PdGeF6 (space group P-31c) (at 600 K) was studied in DFT-r2SCAN, where its median free path (heat carriers) equals 21 nm, its median speed (heat carriers) equals 2.6 km/s and its median lifetime (heat carriers) equals 6.9 ps.
Within DFT-r2SCAN, RbY3F10 (space group Fm-3m) (at 300 K) is found to have a median free path (heat carriers) of 44 nm, a median speed (heat carriers) of 2.7 km/s and a median lifetime (heat carriers) of 11 ps.
Ge4Se3S (space group P-1) (at 600 K) was studied in r2SCAN+rVV10, where its median free path (heat carriers) equals 17 nm, its median speed (heat carriers) equals 1.8 km/s and its median lifetime (heat carriers) equals 8.2 ps.
MgCdSe2 (space group Cm) (at 300 K) was studied in r2SCAN+rVV10, where its median free path (heat carriers) equals 94 nm, its median speed (heat carriers) equals 1.9 km/s and its median lifetime (heat carriers) equals 47 ps.